Simulation summary

Calculations on tetragonal Hf3Mn3Ru4Ir2 (space group P4/mmm, No. 123) with HSE06 yield a theoretical VBM–CBM gap of 0.00 eV.